DFT results

Ta3I7(001) with a MnS(100) overlayer by r2SCAN+rVV10 -> interfacial work of separation 0.24 J/m², minimum interfacial distance 3.02 Å, interface dipole barrier 0.31 eV
Pt(111) in contact with YF3(001) by r2SCAN+rVV10 (remark: this method failed a lab check: a work of adhesion's change between two substrates) -> interfacial work of separation 0.66 J/m², W_ad (capped at 2γ_metal) 0.66 J/m², Young–Dupré contact angle 133 °
LiOH(001) with a TeO2(100) overlayer by r2SCAN+rVV10 -> interfacial work of separation 0.32 J/m², minimum interfacial distance 1.91 Å, interface dipole barrier 1.31 eV
P63/mmc MoSe2(0001) on R-3m SmSI(0001) by r2SCAN+rVV10 -> interfacial work of separation 0.21 J/m², minimum interfacial distance 3.69 Å, interface dipole barrier 0.11 eV
hexagonal GaN(11-20) with a LiBr(100) overlayer by r2SCAN+rVV10 -> interfacial work of separation 1.25 J/m², minimum interfacial distance 1.99 Å, interface dipole barrier -0.81 eV
P4/mmm FePd(101) on I41/amd TaBO4(110) by r2SCAN+rVV10 (remark: this method failed a lab check: work of separation) -> interfacial work of separation 1.62 J/m²
Pm-3m YZn(111) on Fm-3m Pt(111) by r2SCAN+rVV10 -> interfacial work of separation 4.72 J/m², minimum interfacial distance 2.49 Å, contact potential V_c -3.29 eV
Fm-3m NaI(110) on Pnma Ca2Sn(100) by r2SCAN+rVV10 -> interfacial work of separation 0.54 J/m², minimum interfacial distance 3.08 Å, interface dipole barrier 0.44 eV
La2SiO5(10-1) with a Sr2Ge(100) overlayer by r2SCAN+rVV10 -> interfacial work of separation 0.84 J/m², minimum interfacial distance 2.40 Å, interface dipole barrier -0.34 eV
Sr2TiO4(001) with an ErAuSn(110) overlayer by r2SCAN+rVV10 -> interfacial work of separation 1.20 J/m², minimum interfacial distance 2.08 Å, interface dipole barrier 2.89 eV
P4/nmm LaCuOS(101) on R-3m CaGa2As2(10-14) by r2SCAN+rVV10 -> interfacial work of separation 1.25 J/m², minimum interfacial distance 1.95 Å, interface dipole barrier -0.08 eV
SnSb2Te4(0001) with a HfS2(0001) overlayer by r2SCAN+rVV10 -> interfacial work of separation 0.23 J/m², minimum interfacial distance 3.57 Å, interface dipole barrier 0.26 eV